Simulation summary

Al(CH3CH)(C2H5)2 + HCl abstraction channel of the gas-phase Cl + Al(C2H5)3 reaction; PBE0-D3(BJ) on a saddle from the learned potential OrbMol-v2 (remark: not checked against measurements; DFT didn't confirm this saddle); relative electronic energy of the doublet TS (separated reactants = 0) -78.0 kJ mol⁻¹
hydroxyl-covered monoclinic HfO2(-111) with OH densities of 2.3 nm⁻² (terminal) and 2.3 nm⁻² (bridging), N atom (bonded to H and 2 C, and to Hf of the surface; donating an H bond to O) of intact adsorbed HNEt2, adsorbed at an areal density of 0.76/nm²; r2SCAN ΔSCF on r2SCAN+rVV10 geometries (remark: its lab check passed, but had no case like this); N 1s BE (vs. E_vac of the adsorbate-free surface, one-point calibration to experiment) 404.30 eV
normal Si-Si bond near the SiO2/Si0.25Ge0.75(001) interface (relaxed Si0.25Ge0.75), 0.7 Å into the Si0.25Ge0.75 from interface 2, total charge 0, reaction: Si-Si + HF → Si-F + H-Si; r2SCAN+rVV10 (remark: one path at one site in one model; an end point may not be fully relaxed; not checked against measurements); E_a,fwd 1.64 eV; barrier height for the reverse reaction 1.75 eV; E_FS − E_IS -0.12 eV
4H-SiC (space group P63mc), Ti on Si's site next to a vacancy of Si, on the hexagonal site of Si and the quasi-cubic site of Si, net spin 3 μB at charge -1 and 2 μB at charge -2; DD-r2SCAN (remark: the same atoms are lower as another defect; the spin is unsure; such values missed their lab check); vertical transition energy for radiative electron capture, initial charge state -1 0.86 eV; vertical absorption energy for exciting an electron from the defect at charge -2 to the conduction band 1.55 eV; vertical optical emission energy, defect to valence band, charge -2 before capture 1.95 eV; vertical absorption energy for exciting a valence band electron to the defect at charge -1 2.64 eV
reaction Ru(dmpd)2* → Ru(CH3C(CH2)CHC(CH2)CH2)(dmpd)* + H* on Ru(10-15) precovered with 5.9 O per nm², 1.69 nm² cell, dmpd: 2,4-dimethylpentadienyl; optB88-vdW//rev-vdW-DF2 (remark: the same calculation in rev-vdW-DF2 missed its lab check on clean surfaces' barriers; the layer rearranges into a higher form than its reference, and a lower one may exist; the search may have missed a lower arrangement of the layer); barrier height from the adsorbed reactant to the transition state 0.61 eV; TS energy vs. gas-phase reactant -2.11 eV
gaseous YF, name: yttrium monofluoride; binary-encounter-Bethe (BEB) theory on G0W0 levels//ωB97X-D3(BJ) (remark: not checked against measurements); k_iz (Maxwellian, T_e = 2 eV) 2.4e-15 m³/s; k_iz (Maxwellian, T_e = 3 eV) 9.3e-15 m³/s; k_iz (Maxwellian, T_e = 5 eV) 3.1e-14 m³/s; k_iz (Maxwellian, T_e = 10 eV) 8.8e-14 m³/s
the aqueous cleavage of the Zr-O bond of Zr(OSiH3)2(OH)-OSiH3 (a cluster model of a silicate of Zr) by H3PO4, 3 further explicit waters, etchant at 1 mol/L, a path on which the metal first binds the new group; ωB97M-V/SMD//B3LYP-D4 (remark: this method missed its lab check; in ωB97M-V/SMD it lies below a neighboring minimum, so is no barrier from that side; includes the metal's uptake of water; the metal may hold too few waters; forms with a further bridge, which can be much lower, were left out); TS2 free energy referenced to the free reactants (H-transfer step, T = 25 °C) -49.2 kJ mol⁻¹
zinc blende ZnO co-doped with 4.17% Na and 4.17% In on the cation sites, fully relaxed Zn44Na2In2O48 supercell, one special quasi-random structure; r2SCAN+rVV10 (remark: not checked against measurements); a-axis lattice parameter 4.574 Å
H elimination from AlH(N(CH3)3)* on Al-terminated NiAl(100), yielding Al(N(CH3)3)* + H*; harmonic transition-state theory on r2SCAN+rVV10//rev-vdW-DF2 (remark: the same calculation in rev-vdW-DF2 missed its lab check on barriers); log10 of the forward rate coefficient in s⁻¹ at 200 °C 9.3; log10 of the forward rate coefficient in s⁻¹ at 300 °C 10.0; log10 of the forward rate coefficient in s⁻¹ at 400 °C 10.5; log10 of the reverse rate constant in s⁻¹ at 300 °C, per site at unit coverages 6.7
Si(110), with one H on each top Si atom, etch step (*Si)(*SiH)2SiBr + HCl(g) → (*Si)(*SiH)SiBrCl + *SiH2 (HCl breaking the Si-Si chain bond), 1.25 nm² cell; r2SCAN+rVV10; change in supercell dipole along the outward surface normal, from the pre-reaction surface to the post-reaction surface free of gaseous products -0.08 e Å
normal Si-O bond in the near-interface region of SiO2 on Si-strained Si0.5Ge0.5(001), 0.6 Å into the Si0.5Ge0.5 from interface 1, total charge 0, reaction: Si-O + HF → Si-F + H-O; RPBE + transition-state theory with a kT/h prefactor (remark: one path at one site in one model; not checked against measurements); log10 k_f (k_f in s⁻¹, ZPE-corrected) at 125 °C 1.7; log10 k_f (k_f in s⁻¹, ZPE-corrected) at 400 °C 6.5; log10 of the backward rate constant in s⁻¹, including ZPE correction, at 125 °C 9.6; log10 of the backward rate constant in s⁻¹, including ZPE correction, at 400 °C 11.2
N-vacancy defect near the interface between Si2N2O and Si(001), interface 1, depth 3.3 Å into a-Si2N2O, 3 silicon neighbors; HSE (remark: one site in one model; this method missed its lab check); effective correlation energy U_eff at charge state 0 0.49 eV
uncoated rutile-phase GeO2(110), ordered monolayer of the sulfonic acid C10H5F17O3S (R-SO3H → RSO3* + H*, R = 1H,1H,2H,2H-perfluorodecyl, H* on a surface anion), 3.74 × 10¹⁴ molecules/cm², 2 per cell; BEEF-vdW on rev-vdW-DF2 geometries (remark: this kind of calculation missed its lab check; sensitive to the slab's thickness; such changes were mostly too negative); coating-induced vacuum level shift without band bending -0.09 eV
a shorted capacitor of polar (Pca21) Hf0.5Zr0.5O2 (001) between O-ended RuO2(100) electrodes, 8 cation planes thick, ordered alloy, rutile RuO2 strained to fit the film, abrupt single-domain model, polarization counted from cubic fluorite, with 1 O removed for each outermost cation at its top interface; spin-polarized r2SCAN+rVV10 on geometries relaxed without spin (remark: not checked against measurements; an electrode reconstructed; an energy is sensitive to spin); energy difference between polarization states (up minus down) 0.33 J m⁻²
a-InGaZnO (In:Ga:Zn = 3:2:1), Ga atom (bonded to 4 O; 2.95 Å from the defect) (the lower in shift of 2 such) at an O vacancy (charge +2; the missing O was bonded to 1 In and 2 Ga; nearest metals Ga at 1.7 Å, In at 2.3 Å, Ga at 2.9 Å, Ga at 3.0 Å and In at 3.5 Å); r²SCAN (remark: not checked against measurements; a learned potential made the glass; without the cell's charged background, about 0.2 eV higher per unit of positive charge; with the core hole its sign may differ); Ga 1s BE shift (initial state only) vs. mean Ga BE of the defect-free film -0.05 eV; change in the atom's initial-state Ga 1s binding energy on introducing the defect 0.02 eV
the reaction CoCp(CO)2(g) + 4 O3(g) → Co(s) + 7 CO2(g) + 5/2 H2(g); r2SCAN+rVV10//rev-vdW-DF2 (remark: this method missed its lab check, putting depositions too far uphill); reaction energy (electronic) -31.98 eV; ΔG_rxn (200 °C, each gas at 1 bar) -34.74 eV; ΔG_rxn (300 °C, each gas at 1 bar) -35.27 eV; ΔG_rxn (400 °C, each gas at 1 bar) -35.80 eV